Calculated properties

Task: estimate the r2SCAN meta-GGA result for MnTi$_3$ [Immm].
Answer: atomic volume 15 Å³/atom

Task: estimate the DFT (PBEsol) result for zinc-blende MgSe [F-43m] (+1.6% biaxial strain in the (001) plane, other dimensions held).
Answer: E$_{strain}$ 3.984 meV atom⁻¹ and average in-plane normal stress (+ tensile, − compressive) 1.517 GPa

Task: estimate the r2SCAN meta-GGA result for CdLi$_2$Cl$_2$Br$_2$ [Cmmm].
Answer: total (electronic + ionic) dielectric constant 27

Q: What does DFT-LDA give for AlV [Cmcm] (remark: doubtful: it includes the strain energy of another functional's geometry)?
A: The energy difference ΔE with respect to the Cmmm phase is 99.60 meV atom⁻¹.